## trigonal FeNiTe (No. 164), 2D sheet, 1L
r²SCAN+rVV10 results
density of states within about 0.2 eV of the Fermi level: 0.557 states/eV per atom
spin polarisation near the Fermi level: -4.17 %

## Sc3Pd7 (C2/m), (100) surface, 21.1 Å film
HSE12s results
density of states within about 0.2 eV of the Fermi level: 0.283 states/eV per atom

## Ba2YS3, (010) slab, ~13 Å thick, indexed on the ordered crystal's axes
rev-vdW-DF2 results
density of states within about 0.2 eV of the Fermi level: 0.413 states/eV per atom

## NbPt2Pd6 (C2/m), (001) surface, 17.7 Å film
DFT-PBEsol results
density of states within about 0.2 eV of the Fermi level: 0.907 states/eV per atom

## tetragonal MoAl (No. 129), (1 0 0) surface, 9.6 Å thick layer
vdW-DF-cx results
density of states within about 0.2 eV of the Fermi level: 0.793 states/eV per atom

## orthorhombic LaCo2AsN (No. 63), (1 0 0) surface, 7.5 Å thick layer
DFT-r2SCAN results
density of states within about 0.2 eV of the Fermi level: 0.509 states/eV per atom
spin polarisation near the Fermi level: -38.94 %
largest spin moment on one atom: 1.427 μB

## La3CoAl3Si2, (10-10) slab, thickness t ≈ 12 Å (ordered-cell indices), Lu substitution at the outermost La sites
DFT-PBEsol results
density of states within about 0.2 eV of the Fermi level: 0.543 states/eV per atom

## RhNiAl2, (110) slab, approximately 12 Å thick, with Co on the outermost Al sites
DFT-PBEsol results
density of states within about 0.2 eV of the Fermi level: 1.109 states/eV per atom
spin polarisation near the Fermi level: -60.47 %
largest spin moment on one atom: 1.893 μB